DFT results

Within vdW-DF3-opt1, TaNi4Ga (space group C2/m) is found to have a DOS near EF (about ±0.2 eV) of 0.551 states/eV per atom.

Within DFT (LDA), a (11-20) film of RbTeF6 (about 8 Å thick (on the ordered crystal's own axes)) (remark: doubtful: the average over energy may be far from the value at the Fermi level itself, and can even change the other way) is found to have a DOS near EF (about ±0.2 eV) of 0.625 states/eV per atom.

Within MS0, the CuInSn (11-20) surface (space group R-3m) (4.5 Å thick layer) (remark: doubtful) is found to have a DOS near EF (about ±0.2 eV) of 0.430 states/eV per atom.

Within SOGGA, the Au₄Cu (101) surface (space group I4/mmm) (5.7 Å thick layer) is found to have a DOS near EF (about ±0.2 eV) of 0.302 states/eV per atom.

Within DFT-PBEsol, the InSn₃Se₄ (110) surface (space group P4/mmm) (8.9 Å thick layer) is found to have a DOS near EF (about ±0.2 eV) of 0.249 states/eV per atom.

Within BLYP, a slab model of the (100) surface of MgHfBi (t_film ≈ 11 Å, surface ∥ parent {110}_tet, Hg replacing the outermost Mg) is found to have a DOS near EF (about ±0.2 eV) of 0.397 states/eV per atom.

the RhCoZnSn (110) surface (space group F-43m) (8.6 Å thick layer) was studied in DFT-r2SCAN, where its DOS near EF (about ±0.2 eV) equals 0.445 states/eV per atom, its spin polarisation near the Fermi level equals -8.36 % and its largest atomic spin magnetic moment equals 1.638 μB.

Within mBEEF, the Mg₄YPt₅ (101) surface (space group P4/mmm) (9.8 Å thick layer) is found to have a DOS near EF (about ±0.2 eV) of 0.345 states/eV per atom.